Computed values

MACE-MPA-0+D3(BJ) (machine-learned potential) predicts that ordered Ga0.875Al0.125S in P3m1 (+2% equibiaxial strain in (0001)) has an atomic volume of 23.0 Å3/atom. TASK gives 8H-SiC in P63mc (-2.4% biaxial strain in the (11-20) plane) a computed band gap of 2.09 eV. In the lab, unstrained SiC (8H, P63mc) shows a band gap of 2.86 eV (indirect, exciton gap). DFT-HSE06 gives rhombohedral indium(III) oxide (applied [0001]–[1-100] shear of +2.25%) (remark: doubtful: the differences between the cells may be largely numerical noise or rounding) an electron effective mass of 0.21 m_e. Experimentally, unstrained In2O3 (Ia-3) has an electron mass of 0.3 m_e (density-of-states). BEEF-vdW gives Fe3Pt in P2/m (lattice fixed to that of Fe3Ni) a N(E) within ~0.2 eV of E_F of 0.748 states/eV per atom, a ⟨v_F⟩ of 3.565 10⁵ m/s, a degree of spin polarisation around E_F of -42.03 % and a maximum local spin moment of 2.648 μ_B. As measured, unstrained Fe3Pt (ordered fcc, Pm-3m) has an ordered moment of 2.7 μB (for Fe). PET-OMat-S+D3(BJ) (machine-learned potential) gives PtS6Sn2 in P-3m1 a bulk modulus of 42 GPa. DFT-PBEsol gives CdSe2 in Fm-3m a N(E) within ~0.2 eV of E_F of 0.691 states/eV per atom and a ⟨v_F⟩ of 7.584 10⁵ m/s. PBEsol+D3(BJ) gives As4BeGeSiZn in P1 (remark: doubtful: it includes the strain energy of another functional's geometry) a ΔE_f of -0.11 eV atom⁻¹. MS-B86bl gives GaMn5 in Cmmm (+1% equibiaxial strain in (001)) (remark: doubtful) a N(E) within ~0.2 eV of E_F of 0.883 states/eV per atom, a degree of spin polarisation around E_F of 12.70 % and a maximum local spin moment of 2.941 μ_B.